DFT results

Compound, Symmetry, Functional, Remark, Result
hexagonal BeMn₆Nb₆Si₄C, #189, r²SCAN, the magnetic order is undecided, largest atomic moment 2.71 μB; magnetisation 0.00 T; size of the spin polarisation at Fermi level 0.00 %; lead of parallel spins over the best other order -65.6 meV per magnetic atom
Zn2MnO3, Cm, r2SCAN+U, -, largest atomic moment 4.00 μB; magnetisation 0.00 T; lead of parallel spins over the best other order -81 meV per magnetic atom